With Meep, on r2SCAN, we obtain for IrBi3 (space group Im-3) a contrast for dense lines and spaces on the mask of 92.9 % and a two-pitch best-focus delta of the mask of 12.4 nm.

With AMSET without the carriers' screening of phonons (r2SCAN's bands fitted to HSE06's, with spin-orbit coupling), we obtain for AgHg2AlTe4 (space group I-42m) a POP share of the total electron scattering rate at 600 K (pure crystal) of 96 %, an AMSET n-type PF_best/PF_worst at 600 K and the optimal doping for the best axis of 1.2, an AMSET-calculated best-axis power factor (PF) at 600 K, maximized over electron concentration of 3.8 μW/(cm K²), an electrical conductivity at an electron concentration of 10¹⁹ cm⁻³ and 600 K (AMSET) of 297 S/cm and a μe (n = 10¹⁹ cm⁻³, 600 K, AMSET) of 186 cm²/(V s).

Calculations on Ni2Mo3O8 (space group P6_3mc) with r2SCAN+U, with HSE06's ε∞ yield a static dielectric constant of 11.4.

Calculations on ZnAlAsSe (space group Pmn21) (temperature: 900, bands: hse06, carriers: holes, doping: 19) with r2SCAN's bands fitted to HSE06's (with spin-orbit coupling) yield an Eg used (HSE06+SOC) of 2.38 eV.